DFT results

Q: What does DFT-PBEsol give for Mg$_2$ScPd$_2$ intermetallic in P-3m1?
A: The density of states N(E) averaged over approximately E$_F$ ± 0.4 eV is 0.549 states/eV per atom.